Computed values

W₃Cr [Pm3̄n] by DFT (PBE) => average volume per atom 15.2 Å³/atom
CsNi(CN)2 [C2/m] by r2SCAN meta-GGA => average volume per atom 20.9 Å³/atom